Computed values

Q: What does r2SCAN give for UCoAs2 in P4/nmm?
A: The optical absorption per unit volume of a small spherical particle in water between 400 and 700 nm is 12 μm²/μm³ and the optical absorption per unit volume of a small spherical particle in water between 700 and 1350 nm is 4.4 μm²/μm³.

Task: estimate the r2SCAN result for Li2Au2GaGe in P-6m2.
Answer: ΔHf -0.43 eV atom⁻¹